Computed values

Rh self-diffusion along the Σ5 (001) twist grain boundary in fcc Rh was studied in RPBE (remark: the same calculation in r2SCAN missed its lab check; may depend on the cell's width), where its Em(Rh_i) along [310], self-interstitial equals 0.41 eV and its Em(Rh_i) along [-130], self-interstitial equals 0.41 eV.